{"compound": "selenium", "space_group": "P3121", "system": "+0.5% uniaxial strain along [0001]", "method": "r²SCAN+D3(BJ)", "remark": "doubtful: it relaxed to a cell whose proportions differ from the given one's by over 8%", "hole effective mass (harmonic mean over directions) [m_0]": 0.383, "elastic strain energy [meV per atom]": 0.132, "uniaxial stress (+ tensile, − compressive) [GPa]": 0.311, "experiment": "unstrained Se (trigonal, P3121): hole mass 1.4 m_e (density-of-states)"}
{"compound": "ordered Mg0.25Cd0.75S0.5Se0.5", "space_group": "Cm", "system": "-1% biaxial strain in the (001) plane", "method": "PW91", "hole effective mass (harmonic mean over directions) [m_0]": 0.302, "elastic strain energy [meV per atom]": 1.071, "average in-plane normal stress (+ tensile, − compressive) [GPa]": -0.626}
{"compound": "Cs2NaBiI6", "space_group": "Fm-3m", "system": "+1.5% biaxial strain in the (111) plane", "method": "r2SCAN meta-GGA", "remark": "doubtful", "hole effective mass (harmonic mean over directions) [m_0]": 1.032}
{"compound": "ordered MgSn0.5Si0.5O3", "space_group": "Cm", "method": "DFT-LDA", "remark": "doubtful", "hole effective mass (harmonic mean over directions) [m_0]": 3.578}
{"compound": "Ba3HfSn2O9", "space_group": "P4/mmm", "system": "at 3 GPa", "method": "DFT (PBEsol)", "hole effective mass (harmonic mean over directions) [m_0]": 1.504}
{"compound": "ScGe2SbSe5", "space_group": "P3m1", "method": "GLLB-SC", "hole effective mass (harmonic mean over directions) [m_0]": 0.452}
{"compound": "ordered Ga0.125Al0.875As0.5Sb0.5", "space_group": "Cm", "method": "MS2", "hole effective mass (harmonic mean over directions) [m_0]": 0.257}
{"compound": "ordered Ge0.1Si0.9", "space_group": "I-4m2", "method": "GFN1-xTB (tight binding)", "hole effective mass (harmonic mean over directions) [m_0]": 0.283, "G_VRH [GPa]": 45.20, "E_Hill [GPa]": 114.8, "elastic stiffness c11 [GPa]": 150.6, "elastic stiffness c12 [GPa]": 38.20}
{"compound": "YSc4In2N7", "space_group": "Cm", "system": "+3.6% uniaxial strain along [010], other dimensions held", "method": "DFT (PBEsol)", "hole effective mass (harmonic mean over directions) [m_0]": 0.437, "elastic strain energy [meV per atom]": 16.81, "uniaxial stress (+ tensile, − compressive) [GPa]": 12.21}
{"compound": "ordered W0.25Mo0.75S2", "space_group": "P-6m2", "system": "-2% biaxial strain in the (0001) plane", "method": "GFN1-xTB (tight binding)", "remark": "doubtful: it relaxed to a cell whose proportions differ from the given one's by over 8%", "hole effective mass (harmonic mean over directions) [m_0]": 0.944, "elastic strain energy [meV per atom]": 9.190, "average in-plane normal stress (+ tensile, − compressive) [GPa]": -4.312}
{"compound": "SnSi6C7", "space_group": "R3m", "system": "-2.25% uniaxial strain along [0001]", "method": "PBEsol+D3", "hole effective mass (harmonic mean over directions) [m_0]": 0.615}
{"compound": "Sr2ZrSnO6", "space_group": "I4/m", "system": "-2% biaxial strain in the (110) plane", "method": "DFT (PBE)", "remark": "doubtful", "hole effective mass (harmonic mean over directions) [m_0]": 2.350}
{"compound": "fluorite magnesium fluoride", "method": "DFT-LDA", "hole effective mass (harmonic mean over directions) [m_0]": 1.870}
{"compound": "ordered Cd0.5Hg0.5I2", "space_group": "C2/m", "method": "RPBE", "remark": "doubtful", "hole effective mass (harmonic mean over directions) [m_0]": 0.775}
{"compound": "ordered MnZr0.5Ti0.5O3", "space_group": "R3", "method": "DFT (PBEsol)", "remark": "not the ground state", "hole effective mass (harmonic mean over directions) [m_0]": 1.983, "largest single-site spin moment (m_max) [μB]": 4.299}
{"compound": "KBe2BO3F2", "space_group": "R32", "system": "+0.8% uniaxial strain along [11-20]", "method": "DFT (PBEsol)", "remark": "doubtful", "hole effective mass (harmonic mean over directions) [m_0]": 2.562}
{"compound": "potassium hexabromoselenate", "space_group": "Fm-3m", "method": "r2SCAN meta-GGA", "remark": "doubtful", "hole effective mass (harmonic mean over directions) [m_0]": 1.075}
{"compound": "Cu2PbO2", "space_group": "C2/c", "system": "+4.5% shear strain between [100] and [010]", "method": "DFT (PBE)", "remark": "doubtful", "hole effective mass (harmonic mean over directions) [m_0]": 1.528}
{"compound": "SrHfSi3O9", "space_group": "P-6c2", "method": "SCAN", "hole effective mass (harmonic mean over directions) [m_0]": 2.817}
{"compound": "YLuSe2F2", "space_group": "R-3m", "system": "+1.6% biaxial strain in the (0001) plane", "method": "DFT (PBE)", "hole effective mass (harmonic mean over directions) [m_0]": 0.429, "elastic strain energy [meV per atom]": 4.799, "average in-plane normal stress (+ tensile, − compressive) [GPa]": 2.232}
{"compound": "tin carbide", "space_group": "F-43m", "system": "on the lattice of TiC", "method": "DFT (PBEsol)", "hole effective mass (harmonic mean over directions) [m_0]": 0.297, "G_VRH [GPa]": 81.99, "E_Hill [GPa]": 226.7, "elastic stiffness c11 [GPa]": 377.2, "elastic stiffness c12 [GPa]": 293.2}
{"compound": "anatase titanium dioxide", "space_group": "I41/amd", "system": "-3% biaxial strain in the (100) plane, other dimensions held", "method": "DFT (PBEsol)", "hole effective mass (harmonic mean over directions) [m_0]": 1.387, "elastic strain energy [meV per atom]": 29.96, "average in-plane normal stress (+ tensile, − compressive) [GPa]": -15.01, "experiment": "unstrained TiO2 (anatase, I41/amd): hole mass 0.8 m_e"}
{"compound": "Li7NbAs4", "space_group": "C2/c", "method": "r2SCAN meta-GGA", "remark": "doubtful", "hole effective mass (harmonic mean over directions) [m_0]": 1.285}
{"compound": "AlNbO4", "space_group": "P-4m2", "system": "on the lattice of ScNbO4", "method": "r2SCAN meta-GGA", "hole effective mass (harmonic mean over directions) [m_0]": 1.009}